When KZnInBr₄ (P2₁/m, monoclinic) is calculated with r2SCAN+rVV10, the ⟨V_Bader⟩(K) is 21.8 Å3, the ⟨V_Bader⟩(Zn) is 13.3 Å3, the ⟨V_Bader⟩(In) is 31.3 Å3 and the ⟨V_Bader⟩(Br) is 38.9 Å3.
We ran r2SCAN+rVV10 on ScI3 (R-3) and found that its ⟨V_Bader⟩(Sc) is 11.3 Å3 and its ⟨V_Bader⟩(I) is 46.6 Å3.
We ran r²SCAN on Ba₈In₂Sn (C2/m, monoclinic) and found that its ⟨V_Bader⟩(Ba) is 39.2 Å3, its ⟨V_Bader⟩(In) is 66.7 Å3 and its ⟨V_Bader⟩(Sn) is 69.4 Å3.
We ran r²SCAN on BaIn₃Ge (I4mm, tetragonal) and found that its ⟨V_Bader⟩(Ba) is 29.6 Å3, its ⟨V_Bader⟩(In) is 28.6 Å3 and its ⟨V_Bader⟩(Ge) is 28.2 Å3.
We ran r2SCAN+U on AlVO₃ (P1, triclinic) and found that its ⟨V_Bader⟩(Al) is 3.5 Å3, its ⟨V_Bader⟩(V) is 7.7 Å3 and its ⟨V_Bader⟩(O) is 13.4 Å3.
We ran r2SCAN+rVV10 on BaGeP (Pmma) and found that its ⟨V_Bader⟩(Ba) is 27.2 Å3, its ⟨V_Bader⟩(Ge) is 26.6 Å3 and its ⟨V_Bader⟩(P) is 30.6 Å3.
We ran r²SCAN on VPd₁₂Ag₃ (P4/mmm, tetragonal) and found that its ⟨V_Bader⟩(V) is 9.9 Å3, its ⟨V_Bader⟩(Pd) is 15.7 Å3 and its ⟨V_Bader⟩(Ag) is 14.9 Å3.
We ran r²SCAN on LaNb₇O₁₉ (P321, trigonal) and found that its ⟨V_Bader⟩(La) is 18.9 Å3, its ⟨V_Bader⟩(Nb) is 8.9 Å3 and its ⟨V_Bader⟩(O) is 13.3 Å3.
We ran r²SCAN on RbMgInF6 (Imma) and found that its ⟨V_Bader⟩(Rb) is 29.8 Å3, its ⟨V_Bader⟩(Mg) is 4.4 Å3, its ⟨V_Bader⟩(In) is 11.1 Å3 and its ⟨V_Bader⟩(F) is 16.2 Å3.
When Cs₂NpSnTe₄ (P2/m, monoclinic) is calculated with r2SCAN+rVV10, the ⟨V_Bader⟩(Cs) is 40.8 Å3, the ⟨V_Bader⟩(Np) is 23.1 Å3, the ⟨V_Bader⟩(Sn) is 26.1 Å3 and the ⟨V_Bader⟩(Te) is 47.5 Å3.
When ordered Rb₀.₅K₀.₅Cl₃ (P2/m, monoclinic) is calculated with r2SCAN+rVV10, the ⟨V_Bader⟩(Rb) is 26.5 Å3, the ⟨V_Bader⟩(K) is 21.7 Å3 and the ⟨V_Bader⟩(Cl) is 27.8 Å3.
We ran r²SCAN on Ba2Sr3In5Sn (P-6m2) and found that its ⟨V_Bader⟩(Ba) is 33.5 Å3, its ⟨V_Bader⟩(Sr) is 23.0 Å3, its ⟨V_Bader⟩(In) is 34.4 Å3 and its ⟨V_Bader⟩(Sn) is 67.8 Å3.
We ran r2SCAN+rVV10 on CsErNb₆Br₁₈ (P3̄1c, trigonal) and found that its ⟨V_Bader⟩(Cs) is 41.6 Å3, its ⟨V_Bader⟩(Er) is 15.5 Å3, its ⟨V_Bader⟩(Nb) is 14.7 Å3 and its ⟨V_Bader⟩(Br) is 32.4 Å3.
We ran r²SCAN on LaAg₂GaGe (P4/nmm, tetragonal) and found that its ⟨V_Bader⟩(La) is 23.1 Å3, its ⟨V_Bader⟩(Ag) is 21.1 Å3, its ⟨V_Bader⟩(Ga) is 18.6 Å3 and its ⟨V_Bader⟩(Ge) is 21.2 Å3.
We ran r²SCAN on SrAg₂SnSi (I4mm, tetragonal) and found that its ⟨V_Bader⟩(Sr) is 19.5 Å3, its ⟨V_Bader⟩(Ag) is 22.3 Å3, its ⟨V_Bader⟩(Sn) is 28.2 Å3 and its ⟨V_Bader⟩(Si) is 21.7 Å3.
We ran r²SCAN on MnRhAl2 (P4/mmm) and found that its ⟨V_Bader⟩(Mn) is 16.3 Å3, its ⟨V_Bader⟩(Rh) is 22.1 Å3 and its ⟨V_Bader⟩(Al) is 7.6 Å3.
When La8CoGa2 (C2/m) is calculated with r²SCAN, the ⟨V_Bader⟩(La) is 29.3 Å3, the ⟨V_Bader⟩(Co) is 28.2 Å3 and the ⟨V_Bader⟩(Ga) is 33.0 Å3.
We ran r²SCAN on Ba₂Zn₄InGe₃ (P4̄m2, tetragonal) and found that its ⟨V_Bader⟩(Ba) is 25.9 Å3, its ⟨V_Bader⟩(Zn) is 17.7 Å3, its ⟨V_Bader⟩(In) is 25.0 Å3 and its ⟨V_Bader⟩(Ge) is 25.5 Å3.
When MgMn₂V₄O₁₂ (C2, monoclinic) is calculated with r2SCAN+U, the ⟨V_Bader⟩(Mg) is 5.1 Å3, the ⟨V_Bader⟩(Mn) is 9.7 Å3, the ⟨V_Bader⟩(V) is 8.1 Å3 and the ⟨V_Bader⟩(O) is 16.0 Å3.
We ran r²SCAN on ZrTa₂ (P6₃/mmc, hexagonal) and found that its ⟨V_Bader⟩(Zr) is 16.3 Å3 and its ⟨V_Bader⟩(Ta) is 21.9 Å3.
We ran r²SCAN on YMg₁₄Zr (Pm, monoclinic) and found that its ⟨V_Bader⟩(Y) is 21.7 Å3, its ⟨V_Bader⟩(Mg) is 20.1 Å3 and its ⟨V_Bader⟩(Zr) is 70.3 Å3.
When K₂Mg₂O₃ (P2₁/c, monoclinic) is calculated with r²SCAN, the ⟨V_Bader⟩(K) is 18.4 Å3, the ⟨V_Bader⟩(Mg) is 5.3 Å3 and the ⟨V_Bader⟩(O) is 19.2 Å3.
We ran r2SCAN+rVV10 on PuBr₂Cl₅ (C2/m, monoclinic) and found that its ⟨V_Bader⟩(Pu) is 17.0 Å3, its ⟨V_Bader⟩(Br) is 35.9 Å3 and its ⟨V_Bader⟩(Cl) is 32.6 Å3.
We ran r2SCAN+rVV10 on C₁₀H₁₈CaCl₂F₂N₂O₄ (P2₁, monoclinic) and found that its ⟨V_Bader⟩(Ca) is 12.3 Å3, its ⟨V_Bader⟩(C) is 8.0 Å3, its ⟨V_Bader⟩(O) is 19.0 Å3, its ⟨V_Bader⟩(N) is 13.3 Å3, its ⟨V_Bader⟩(H) is 5.2 Å3 and its ⟨V_Bader⟩(Cl) is 34.4 Å3.